Calculated properties

LaScPd2 (space group P4/mmm)
functional: DFT-r2SCAN
density of states within about 0.2 eV of the Fermi level: 0.874 states/eV per atom
mean Fermi velocity: 4.410 10⁵ m/s

VCrCl4I2 (space group C2/m)
functional: DFT-r2SCAN
remark: not the ground state
electron effective mass: 3.82 m_e

Cu2HfAs2 (space group P-3m1)
functional: DFT-HSE06
computed band gap: 0.00 eV

(100) Ir1 La1 O1 Sb1 surface (space group No. 129), 12.6 Å film
functional: DFT (LDA)
remark: doubtful: it includes the strain energy of another functional's geometry
surface energy: 1.24 J/m2

C5 Si2 Ti1 W2 (space group No. 160)
functional: SOGGA11
density of states within about 0.4 eV of the Fermi level: 0.400 states/eV per atom

ordered HfCuGe0.5Si0.5Bi (space group No. 115)
functional: DFT-r2SCAN
volume: 19.4 Å³/atom

Ag3 Ba2 Mg1 Zn4 (space group No. 115), neutral Ag self-interstitial (Ag_i), 30-atom cell, from the pure elements
functional: PET-MAD-S 1.6 (machine-learned potential)
formation energy: 0.49 eV

Pd1 Pt3 Si4 Zr2 (space group No. 115), neutral Pd vacancy (V_Pd), 40-atom cell, from the pure elements
functional: DFT-r2SCAN
formation energy: 1.25 eV

As3 Sc4 Se1 (space group No. 221), Br incorporated on the Se sublattice (Br_Se), 1 in 4
functional: PET-OMat-S (machine-learned potential)
substitution energy: 1.21 eV

(100) Fr1 Hg1 Li1 Se2 surface (space group No. 119), 6.6 Å film
functional: HSE03
computed smallest direct gap: 1.593 eV

ordered Ta0.5Nb0.5P (space group No. 6)
functional: DFT-r2SCAN
volume: 15.4 Å³/atom

Rh5 V4 (space group No. 139)
functional: r2SCAN+D3(BJ)
formation energy: -0.35 eV/atom

MoN (space group P3m1), Br substituting for N, 1 in 18
functional: DFT-HSE06
substitution energy: 6.41 eV

V4AgGaC2 (space group P-6m2), (11-20) surface, 4.3 Å film
functional: HSE12
computed band gap: 0.00 eV

Mg1 N1 Zr6 (space group No. 2)
functional: DFT-HSE06
density of states within about 0.4 eV of the Fermi level: 0.654 states/eV per atom

D023 MgAg3 (space group I4/mmm), (100) surface, 6.1 Å film
functional: DFT-HSE06
computed band gap: 0.00 eV

Ba2 Cu1 O6 U1 (space group No. 87), F incorporated on the O sublattice (F_O) (4-fold site), 1 in 18
functional: DFT-HSE06
remark: doubtful
computed widest gap near the Fermi level: 0.677 eV

ordered Ga0.75Al0.25P0.75As0.25 (space group No. 25), In incorporated on the Ga sublattice (In_Ga) (site 3 of 3), 1 in 12
functional: DD-RSH-CAM
computed widest gap near the Fermi level: 2.060 eV
computed gap between filled and empty levels: 2.060 eV

CrIr (space group Cmmm), (100) surface, 5.7 Å film
functional: DFT-r2SCAN
remark: doubtful
surface energy: 2.38 J/m2

Ga1 Ir1 O6 Sr2 (space group No. 12)
functional: rMS-RPBEl
magnetic moment: 0.20 μB/atom

Ni5GeAs2 (space group Immm)
functional: PET-OMat-S (machine-learned potential)
bulk modulus: 156 GPa

MnAuZn2 (space group I-4m2), (100) surface, 4.0 Å film
functional: DFT-PBEsol
magnetic moment: 1.04 μB/atom

C3 N2 Ti6 (space group No. 12)
functional: PET-OMat-S (machine-learned potential)
shear modulus (Hill average): 149.0 GPa
Young's modulus (Hill average): 361.3 GPa
Poisson's ratio (Hill average): 0.212
longitudinal speed of sound in a polycrystal: 9.152 km/s
transverse speed of sound in a polycrystal: 5.531 km/s
elastic Debye temperature: 821.4 K

ordered In0.75Ga0.25Te0.125Se0.875 (space group No. 8), sheet, 1 layer
functional: HSE06+D3
cleavage energy: 0.18 J/m2